SiHCl3 adsorbed on α-cristobalite SiO2(101) with a mixed termination of 2.4 trimethylsiloxy and 2.4 OH nm⁻², intact molecule, surface coverage 0.61 nm^-2 by HSE06-D3//r2SCAN+rVV10 (remark: not checked against measurements; one of several forms of this termination) → E_ads (negative for stable adsorption) -0.48 eV
AlCl3 adsorbed on the hydroxylated (0001) surface of α-Al2O3, with 15.3 bridging OH groups per nm², intact molecule, surface coverage 0.73 nm^-2 by RPBE-D3//r2SCAN+rVV10 (remark: not checked against measurements; counts from the monomer, though the vapour can be largely dimers) → E_ads (negative for stable adsorption) -2.35 eV
SiH2(NHtBu)2 adsorbed on chlorinated monoclinic HfO2(-111), with 2.3 terminal Cl and 6.9 bridging Cl per nm², intact molecule, surface coverage 0.76 nm^-2 by ωB97M-V//r2SCAN+rVV10 (remark: not checked against measurements) → E_ads (negative for stable adsorption) -0.80 eV
acetylacetone (enol) adsorbed on Si(100)-(2×1), with one F on each dimer atom, intact molecule, surface coverage 0.85 nm^-2 by rev-vdW-DF2//r2SCAN+rVV10 (remark: not checked against measurements) → E_ads (negative for stable adsorption) -0.63 eV
InMe3 adsorbed on bare β-Si3N4(0001), intact molecule, surface coverage 0.67 nm^-2 by ωB97M-V//r2SCAN+rVV10 (remark: not checked against measurements; partly dissociated, with a bond stretched by over 18%; the surface is metastable, as it has a lower form; at best metastable, as a reacted form is lower in r2SCAN+rVV10) → E_ads (negative for stable adsorption) -3.27 eV
NH2 adsorption on Ge(100)-2×1 with a single Cl on each atom of every dimer, intact molecule, surface coverage 0.78 nm^-2 by RPBE-D3//r2SCAN+rVV10 (remark: not checked against measurements; at best metastable, as a reacted form is lower in r2SCAN+rVV10; a bond of the surface opens) → E_ads (negative for stable adsorption) -1.47 eV